Simulation summary

crystal; space group; case; theory; remark; result; expt.
tetragonal hafnium(IV) oxide; -; +1.2% equibiaxial strain in (100); rev-vdW-DF2; -; computed band gap 4.57 eV; unstrained HfO2 (phase not stated): band gap = 5.68 eV
orthorhombic PdSr2O4; Cmmm; -; DFT (LDA); -; lowest optical phonon at the zone centre (negative if imaginary) 94.95 cm⁻¹; -
rhombohedral VB3; R-3m; -; DFT (r2SCAN); -; "density 4.123 g/cm³; mean distance to the nearest neighbour 1.847 Å; lattice constant a 5.178 Å; lattice constant c 8.677 Å; mean distance from the V site to its 12 nearest neighbours 2.253 Å"; -
tellurobismuthite (dibismuth tritelluride); -; under 3 GPa; r2SCAN+D3(BJ); -; "lattice constant a 4.316 Å; lattice constant c 30.10 Å; density 8.214 g/cm³; mean distance to the nearest neighbour 3.063 Å; shortest distance from Te to its first shell of neighbours 3.028 Å; longest distance from Te to its first shell of neighbours 3.201 Å"; "Bi2Te3 (Sb2Te3 type, R-3m) at ambient pressure: a = 4.35, c = 30.3 Å; Bi2Te3 (trigonal, R-3m) at ambient pressure: density = 7.86 g/cm³"
tetragonal MoVN; P4/nmm; in the unit cell of NbMoN; hybrid DFT (HSE06); -; density of states within about 0.2 eV of the Fermi level 0.420 states/eV per atom; -
HfZrO4; I-4m2; -; DFT (r2SCAN); without LO-TO splitting; highest zone-center phonon frequency 645 cm-1; -
orthorhombic ZnHgCd2S4; Pmm2; -; MACE-MPA-0 (machine-learned potential); -; volume 24.8 Å³/atom; -
monoclinic ScSbSe3; P21/m; under uniaxial strain of +1% in the [100] direction; HSE06+D3(BJ); -; computed band gap 0.99 eV; -
rhombohedral Al2BiLaO6; R3; -; DFT (r2SCAN); -; computed band gap 3.89 eV; -
PtCu2; Fm-3m; on the lattice of PtAl2; HSE12s; -; "density of states within about 0.2 eV of the Fermi level 0.286 states/eV per atom; mean Fermi velocity 4.444 10⁵ m/s"; -
orthorhombic Pt3CoO6; Cmmm; under 4 GPa; LDA+U; not the ground state; net magnetic moment 0.30 μB/atom; -
antiperovskite InLa3O; -; -; r2SCAN+SOC; -; density of states within about 0.2 eV of the Fermi level 0.630 states/eV per atom; -
rhombohedral ordered In0.4Al0.6As; R3m; -; DFT (PBEsol); doubtful; static dielectric constant 13.7; -
TiTaCo2Ge2; P4mm; -; DFT (r2SCAN); -; lowest optical phonon at the zone centre (negative if imaginary) 116.3 cm⁻¹; -
tetragonal InTiSc2O; P4/mmm; -; DFT (PBEsol); -; "elastic constant C13 88.89 GPa; elastic constant C33 234.3 GPa; elastic constant C44 68.11 GPa; largest spin moment on one atom 0.128 μB; Poisson's ratio (Hill average) 0.268; longitudinal speed of sound in a polycrystal 6.099 km/s"; -
rhombohedral HgZnGe2O6; R3; -; HSE12+SOC; -; mean electron effective mass 0.22 m_e; -
orthorhombic Y3ZnN; Pmmm; -; HSE12s; -; density of states within about 0.2 eV of the Fermi level 0.521 states/eV per atom; -
hexagonal Ir3Nb; P63/mmc; -; DFT (r2SCAN); -; phonon-limited resistivity at 300 K 8.7 μΩ cm; -
MgCd2PClI2; Pm; -; hybrid DFT (HSE06); -; computed band gap 2.37 eV; -
rhombohedral Pb2S3; R-3m; -; rev-vdW-DF2; without LO-TO splitting; highest zone-center phonon frequency 215 cm-1; -
orthorhombic Br3F; Cmc21; under 6 GPa; SCAN+rVV10; -; computed smallest direct gap 1.781 eV; -
tetragonal AgPdPtHf; I-4m2; -; PET-OMAD-S (machine-learned potential); -; bulk modulus 183 GPa; -
rhombohedral Cd2Pb3S2Se3; R3m; -; DFT (r2SCAN); doubtful; mean electron effective mass 0.21 m_e; -
tetragonal In2ZnTi; P4/mmm; -; DFT (r2SCAN); -; "resistivity times mean free path, ρλ (in the basal plane) 17.12 10⁻¹⁶ Ω m²; resistivity times mean free path, ρλ (along c) 17.18 10⁻¹⁶ Ω m²"; -